Calculated properties

Formula  Space group  Functional  Result
ScGeSi  Cmcm, No. 63  r²SCAN  Si 3p PDOS per atom integrated over occupied states 2.9; centroid of the occupied Si 3p PDOS (EF = 0) -3.30 eV
Ag3Ga2Al6  R-3m, No. 166  r²SCAN  Ag 4d PDOS per atom integrated over occupied states 9.8; centroid of the occupied Ag 4d PDOS (EF = 0) -5.79 eV; Ga 4s PDOS per atom integrated over occupied states 1.1; centroid of the occupied Ga 4s PDOS (EF = 0) -5.65 eV; Ga 4p PDOS per atom integrated over occupied states 2.0; centroid of the occupied Ga 4p PDOS (EF = 0) -4.54 eV
BiMnPa2O8  I-4  r²SCAN  Bi 6s PDOS per atom integrated over occupied states 1.8; centroid of the occupied Bi 6s PDOS (E_VBM = 0) -8.23 eV; Bi 6p PDOS per atom integrated over occupied states 1.1; centroid of the occupied Bi 6p PDOS (E_VBM = 0) -4.89 eV; Mn 3d PDOS per atom integrated over occupied states 4.9; centroid of the occupied Mn 3d PDOS (E_VBM = 0) -2.76 eV
Y2Rh5GaB2  P4/mbm, No. 127  r²SCAN  Ga 4p PDOS per atom integrated over occupied states 2.3; centroid of the occupied Ga 4p PDOS (EF = 0) -3.18 eV; B 2p PDOS per atom integrated over occupied states 2.4; centroid of the occupied B 2p PDOS (EF = 0) -4.15 eV
Y3Ir2Au  P4/mmm, No. 123  r²SCAN  Y 4d PDOS per atom integrated over occupied states 2.1; centroid of the occupied Y 4d PDOS (EF = 0) -2.85 eV; Ir 5d PDOS per atom integrated over occupied states 8.1; centroid of the occupied Ir 5d PDOS (EF = 0) -2.63 eV; Au 5d PDOS per atom integrated over occupied states 9.6; centroid of the occupied Au 5d PDOS (EF = 0) -5.06 eV
Sc6Sn2CN  P4/mmm  r²SCAN  Sc 3d PDOS per atom integrated over occupied states 1.8; centroid of the occupied Sc 3d PDOS (EF = 0) -2.52 eV; Sn 5s PDOS per atom integrated over occupied states 1.4; centroid of the occupied Sn 5s PDOS (EF = 0) -8.38 eV; Sn 5p PDOS per atom integrated over occupied states 3.4; centroid of the occupied Sn 5p PDOS (EF = 0) -2.96 eV
Pa4VO10  R-3m, No. 166  r²SCAN  O 2p PDOS per atom integrated over occupied states 4.6; centroid of the occupied O 2p PDOS (EF = 0) -6.03 eV
HfNiC  P-62m, No. 189  r²SCAN  Hf 5d PDOS per atom integrated over occupied states 3.0; Ni 3d PDOS per atom integrated over occupied states 8.8; centroid of the occupied Ni 3d PDOS (EF = 0) -2.39 eV; C 2p PDOS per atom integrated over occupied states 3.5; centroid of the occupied C 2p PDOS (EF = 0) -4.30 eV
RbLi2YCl6  R-3, No. 148  r2SCAN+rVV10  Rb 4p PDOS per atom integrated over occupied states 6.0; centroid of the occupied Rb 4p PDOS (E_VBM = 0) -8.30 eV; Y 4d PDOS per atom integrated over occupied states 1.6; Cl 3p PDOS per atom integrated over occupied states 5.6; centroid of the occupied Cl 3p PDOS (E_VBM = 0) -1.02 eV
Ag2AlAsSe4  I-4  r2SCAN+rVV10  Ag 4d PDOS per atom integrated over occupied states 9.8; centroid of the occupied Ag 4d PDOS (E_VBM = 0) -3.67 eV; Al 3p PDOS per atom integrated over occupied states 1.7; As 4s PDOS per atom integrated over occupied states 2.0; centroid of the occupied As 4s PDOS (E_VBM = 0) -10.65 eV; As 4p PDOS per atom integrated over occupied states 2.6
HgZn2Br6  C2/c, No. 15  r2SCAN+rVV10  Hg 5d PDOS per atom integrated over occupied states 10; centroid of the occupied Hg 5d PDOS (E_VBM = 0) -5.54 eV; Zn 3d PDOS per atom integrated over occupied states 10; centroid of the occupied Zn 3d PDOS (E_VBM = 0) -5.55 eV; Br 4p PDOS per atom integrated over occupied states 5.6; centroid of the occupied Br 4p PDOS (E_VBM = 0) -1.55 eV
antimony trichloride difluoride  I4, No. 79  r2SCAN+rVV10  F 2p PDOS per atom integrated over occupied states 5.6; centroid of the occupied F 2p PDOS (E_VBM = 0) -3.64 eV
LaMg2N2  P-3m1, No. 164  r²SCAN  La 5d PDOS per atom integrated over occupied states 2.0; centroid of the occupied La 5d PDOS (EF = 0) -2.52 eV; La 4f PDOS per atom integrated over occupied states 0.2; centroid of the occupied La 4f PDOS (EF = 0) -2.52 eV; N 2p PDOS per atom integrated over occupied states 4.6; centroid of the occupied N 2p PDOS (EF = 0) -3.44 eV
C34H28CaN2O8P2  C2  r2SCAN+rVV10  C 2p PDOS per atom integrated over occupied states 2.8; centroid of the occupied C 2p PDOS (E_VBM = 0) -4.66 eV; P 3p PDOS per atom integrated over occupied states 1.1; centroid of the occupied P 3p PDOS (E_VBM = 0) -5.79 eV; O 2p PDOS per atom integrated over occupied states 4.9; centroid of the occupied O 2p PDOS (E_VBM = 0) -3.62 eV
TlTmCdCl6  P-31c, No. 163  r2SCAN+rVV10  Cl 3p PDOS per atom integrated over occupied states 5.5; centroid of the occupied Cl 3p PDOS (E_VBM = 0) -1.92 eV
Pb2SnGeS5  Cmc2_1, No. 36  r2SCAN+rVV10  Pb 6s PDOS per atom integrated over occupied states 1.9; centroid of the occupied Pb 6s PDOS (EF = 0) -7.39 eV; Pb 6p PDOS per atom integrated over occupied states 1.5; Sn 5s PDOS per atom integrated over occupied states 1.8; centroid of the occupied Sn 5s PDOS (EF = 0) -5.32 eV; Sn 5p PDOS per atom integrated over occupied states 1.7
BaPd2Bi2  P4/nmm, No. 129  r2SCAN+rVV10  Bi 6p PDOS per atom integrated over occupied states 3.6; centroid of the occupied Bi 6p PDOS (EF = 0) -2.87 eV
LaNiPdSnSb  P4/nmm, No. 129  r²SCAN  Pd 4d PDOS per atom integrated over occupied states 9.3; centroid of the occupied Pd 4d PDOS (EF = 0) -3.54 eV; Sn 5s PDOS per atom integrated over occupied states 1.4; centroid of the occupied Sn 5s PDOS (EF = 0) -7.71 eV; Sn 5p PDOS per atom integrated over occupied states 2.7; centroid of the occupied Sn 5p PDOS (EF = 0) -3.23 eV
Na2LaAcS4  P2/m, No. 10  r2SCAN+rVV10  S 3p PDOS per atom integrated over occupied states 4.8; centroid of the occupied S 3p PDOS (E_VBM = 0) -1.04 eV
Ca2NiIr2  Immm, No. 71  r²SCAN  Ni 3d PDOS per atom integrated over occupied states 8.9; centroid of the occupied Ni 3d PDOS (EF = 0) -1.43 eV; Ir 5d PDOS per atom integrated over occupied states 8.3; centroid of the occupied Ir 5d PDOS (EF = 0) -2.96 eV
CsLuUS5  Cmcm, No. 63  r2SCAN+rVV10  Cs 5p PDOS per atom integrated over occupied states 6.0; centroid of the occupied Cs 5p PDOS (E_VBM = 0) -8.66 eV; Lu 5d PDOS per atom integrated over occupied states 1.9; Lu 4f PDOS per atom integrated over occupied states 14; centroid of the occupied Lu 4f PDOS (E_VBM = 0) -4.44 eV; U 6d PDOS per atom integrated over occupied states 2.4
BaMn2FeH8  P-3, No. 147  r²SCAN  Ba 5p PDOS per atom integrated over occupied states 6.0; centroid of the occupied Ba 5p PDOS (E_VBM = 0) -12.46 eV; Mn 3d PDOS per atom integrated over occupied states 5.4; centroid of the occupied Mn 3d PDOS (E_VBM = 0) -2.39 eV; Fe 3d PDOS per atom integrated over occupied states 7.2; centroid of the occupied Fe 3d PDOS (E_VBM = 0) -1.05 eV
MgFeAs2O7  P2_1/c, No. 14  r2SCAN+U  O 2p PDOS per atom integrated over occupied states 5.1; centroid of the occupied O 2p PDOS (E_VBM = 0) -4.34 eV
SmRuSi  P4/nmm  r²SCAN  Sm 5d PDOS per atom integrated over occupied states 2.1; centroid of the occupied Sm 5d PDOS (EF = 0) -2.08 eV; Ru 4d PDOS per atom integrated over occupied states 7.5; centroid of the occupied Ru 4d PDOS (EF = 0) -2.51 eV; Si 3p PDOS per atom integrated over occupied states 2.8; centroid of the occupied Si 3p PDOS (EF = 0) -3.12 eV